{"formula": "Bi2IBr", "sg": "C2/m", "xc": "HSEsol", "formation enthalpy [eV per atom]": -0.41}
{"formula": "Rb2Co2O5", "sg": "Fdd2", "xc": "r²SCAN+U", "formation enthalpy [eV per atom]": -1.19}
{"formula": "LBO", "sg": "#1", "xc": "r²SCAN0", "formation enthalpy [eV per atom]": -2.57, "measured": "LiB3O5 (orthorhombic, Pna21): formation enthalpy -2.69 eV/atom (298 K)"}
{"formula": "Tl2Ca(CO3)2", "sg": "#187", "xc": "optB86b-vdW", "formation enthalpy [eV per atom]": -1.69}
{"formula": "elemental bromine", "sg": "#63", "xc": "r²SCAN+D3", "formation enthalpy [eV per atom]": -0.01}
{"formula": "SbI3Br2Cl6", "sg": "#2", "xc": "r²SCAN+D4", "formation enthalpy [eV per atom]": -0.52}
{"formula": "Zr2TiGeO8", "sg": "#121", "xc": "r2SCAN meta-GGA", "formation enthalpy [eV per atom]": -3.08}
{"formula": "Rb3Pt3Sb2", "sg": "#166", "xc": "r²SCAN+rVV10", "formation enthalpy [eV per atom]": -0.38}
{"formula": "Sr2HfReO6", "sg": "#26", "xc": "r2SCAN meta-GGA", "formation enthalpy [eV per atom]": -2.98}
{"formula": "zircon-type bismuth vanadium tetraoxide", "xc": "r²SCAN+U", "formation enthalpy [eV per atom]": -2.04}
{"formula": "Ba2Ga3GeH3", "sg": "#156", "xc": "r2SCAN meta-GGA", "formation enthalpy [eV per atom]": -0.57}
{"formula": "NaLiV2O4", "sg": "C2/m", "xc": "r²SCAN+U", "formation enthalpy [eV per atom]": -2.41}